According to HSE, Cu2GeSe4Sr (P3121) has a computed E_g^dir of 1.63 eV and a computed band gap including spin-orbit coupling of 1.56 eV.